Simulation summary

At the DFT-r2SCAN level, the (001) surface of Ga2CuLiS4 [I-42m] (remark: may be polar) shows a surface energy of 1.39 J/m2.